Computed values

* In3Te4 [R-3m], +1.6% uniaxial strain along [1-100], other dimensions held: HSE06+D3(BJ) electronic DOS in a window of about ±0.2 eV centered on the Fermi energy 0.186 states/eV per atom
* ScCuMg$_{2}$S$_{4}$ [Pmm2]: PBEsol computed E$_{g}$ 0.66 eV
* C17Fe5NiO16 [P-1]: BEEF-vdW computed E$_{g}$ 1.64 eV
* TaRh2Al [P4/mmm], -1% uniaxial strain along [110]: BEEF-vdW electronic DOS in a window of about ±0.2 eV centered on the Fermi energy 0.527 states/eV per atom, average electron speed at the Fermi level 5.696 10⁵ m/s, strain-induced change in total energy 1.035 meV per atom, stress along the uniaxial loading direction (positive for tension) -2.199 GPa
* Hf$_{2}$NbCr$_{3}$N$_{6}$ [P3m1]: HSEsol largest local magnetic moment (spin contribution) 2.697 Bohr magnetons
* WGaBr6 [F-43m]: r2SCAN+SOC electronic DOS in a window of about ±0.2 eV centered on the Fermi energy 0.869 states/eV per atom
* PbGaKS$_{4}$ [I$\bar{4}$]: HSE06 computed E$_{g}$ 2.75 eV
* NiSe2 [Pbca]: HSE06 (remark: doubtful: it includes the strain energy of another functional's geometry) E − E$_{pyrite}$ -0.580 meV per atom
* AgCo$_{7}$ [P$\bar{6}$m2], +2.4% axial strain in the [11$\bar{2}$0] direction: SOGGA computed E$_{g}$ 0.00 eV
* chlorothiazide (C$_{7}$H$_{6}$ClN$_{3}$O$_{4}$S$_{2}$) [P1]: DSH computed minimum direct energy gap 6.240 eV
* CdAl$_{5}$Sr$_{4}$ [Amm2]: PBEsol mean atomic volume 28.4 Å³/atom
* PtCo$_{3}$ [I4/mmm], -4.5% axial strain in the [001] direction: PBEsol (remark: doubtful) strain-induced change in total energy 14.46 meV per atom